| Crystal | Space group | System | Method | Average DOS within approximately ±0.4 eV of the Fermi level [states/eV per atom] |
|---|---|---|---|---|
| Ru₂Al₃ | I4/mmm, tetragonal | As substituting for Al (AsAl) (next to 9 Al and 5 Ru), sublattice concentration 1/27 | r2SCAN | 0.268 |
| Mg₃Au₁₂In | P4/mmm, tetragonal | Li substituting for Au (LiAu) (site 4 of 5), sublattice concentration 1/24 | optB88-vdW | 0.308 |